Simulation summary

V_O in a-Sn-Zn-O (Sn:Zn = 1:2), mean over 5 sites with 2 Sn + 1 Zn around the O site
functional: HSE06 hybrid DFT
remark: a learned potential made the glass; probably too shallow; leaves out levels buried in the valence band; some of its traps are shallow in r2SCAN, and may ionise in a larger cell
EKS − E_CBM for the filled defect level, q = 0: -1.37 eV

rutile GeO2 (space group P42/mnm), F on O's site next to Ga on Ge's site, charge 0, atom: O with 2 Ge at 1.86 Å and 1 Ga at 1.93 Å, 1.9 Å from the defect
functional: HSE06 ΔSCF on r2SCAN geometries
remark: such values missed their lab check
O 1s core-level binding energy shift from the defect-free crystal: -0.44 eV

H interstitial in amorphous Al-Sn-Zn-O (Al:Sn:Zn = 1:2:4), 12 sampled sites that can trap electrons, Fermi level at the conduction band minimum
functional: HISS
remark: a learned potential made the glass; not checked against measurements
percentage of sites whose stable charge state is -1: 50 %
percentage of sites whose stable charge state is +1: 50 %

an adlayer of atomic O on Al-terminated Ni2Al3(10-11), 1.21 nm² cell
functional: optB88-vdW//rev-vdW-DF2
remark: not checked against measurements; the surface itself rearranges; lies above a mixture of thinner and denser layers in rev-vdW-DF2
adsorbate formation energy averaged over the layer, 8.3 nm⁻², with the chemical potential set by O2(g): -4.55 eV
adsorbate formation energy averaged over the layer, 10.8 nm⁻², with the chemical potential set by O2(g): -4.54 eV

H at the Σ19 (331)[1-10] symmetric tilt grain boundary in fcc Cu, one solute atom per 1.11 nm²
functional: DFT (PBEsol)
remark: the same calculation in r2SCAN missed its lab check
E_seg,min (from a bulk Cu interstitial site, negative if bound): -0.23 eV

wurtzite-phase AlN(0001) film with top and bottom RhAl(110) electrodes shorted together, 8 cation planes thick, CsCl-type RhAl strained to fit the film, abrupt single-domain model, polarized from bottom to top, with one N vacancy in the outermost layer at the top interface, one per 83 Å², neutral cell
functional: r2SCAN+rVV10
remark: not checked against measurements; the electrode is strained by up to 6.4%
vacancy formation energy E_f (N2 reference at 0 K, no correction): 3.59 eV
electrons transferred from defect to bottom-electrode atoms (Bader): 0.04
number of electrons donated by the defect to the top electrode's own atoms (Bader analysis): 0.65

HfO2/SiO2 on Si0.5Ge0.5(001) strained to Si, O vacancy (charge 0; 2.3 Å into the amorphous SiO2 from the Si0.5Ge0.5/SiO2 interface at the channel's upper face; nearest its centre are Si at 1.2 Å, Si at 1.4 Å and O at 2.2 Å) in a stack
functional: PBEsol on HSE06 geometries
remark: atoms' shifts narrowly missed their lab check; one small model of the interface; the alloy is an ordered stand-in
mean initial-state Si 2p core-level shift (CLS) in binding energy due to the defect for 2 atoms at 3.8 Å from its centre: 0.07 eV
initial-state contribution to the defect-induced O 1s binding-energy shift of an atom 3.9 Å from the defect's center: 0.00 eV

aqueous conversion of [Hg(SO4)(OH)(H2O)2]⁻ (distorted seesaw, singlet, ligand bound by 1 sulfuryl O) to [Hg(SO4)(OH)(H2O)]⁻ (T-shaped, singlet, ligand bound by 1 sulfuryl O), balanced by liquid water; ligand, in any protonation state: sulfate
functional: ωB97M-V/SMD//B3LYP-D4 with no outer waters
remark: not checked against measurements
standard free energy change ΔG° at 25 °C: -3.5 kJ mol⁻¹